Computed values

Calculations on B2 Cr1 V1 (space group Amm2) with r²SCAN yield a shear modulus of 237 GPa and a modulus of elasticity in tension of 564 GPa.